According to PBE, a neutral Al interstitial in wurtzite AlN (P63mc) (48-atom cell, Al-rich) (remark: doubtful: it includes the strain energy of another functional's geometry) has a defect formation enthalpy ΔHf of 9.93 eV.

At the r2SCAN level, Zr substituting for Nb (site 1 of 2) in Nb3Sb (P42/mmc) (under -2.4% of biaxial strain in the (001) plane, 1 in 24) shows a N(E) within ~0.4 eV of EF of 0.545 states/eV per atom.

According to PBE, the (110) face of Fe-Co-Mn compound Fe2CoMn (P4/mmm) (7.8 Å thick) has a total DOS at the Fermi energy of 1.159 states/eV per atom, a spin polarization near the Fermi level of 16.75 % and a maximum spin magnetic moment on a single atom of 2.819 μ_B.

In experiments on Ru (cph, P63/mmc), the density is 12.45 g/cm³ (293 K). According to PBEsol, Ru (Cmcm) has an a of 2.691 Å, a b of 4.661 Å, a unit-cell edge length c of 4.246 Å, a density of 12.61 g cm⁻³, a nearest-neighbor distance averaged over all atoms of 2.630 Å and an average bond length from Ru to its 12 closest atoms of 2.661 Å.